Computed values

We ran r2SCAN on Li1 Zn13 (Fm-3c) and found that its interband part of Im ε(ω) at a photon energy of 0.5 eV is 15, its interband part of Im ε(ω) at a photon energy of 0.75 eV is 55, its interband part of Im ε(ω) at a photon energy of 1 eV is 58, its interband part of Im ε(ω) at a photon energy of 1.25 eV is 71, its interband part of Im ε(ω) at a photon energy of 1.5 eV is 79 and its interband part of Im ε(ω) at a photon energy of 2 eV is 38.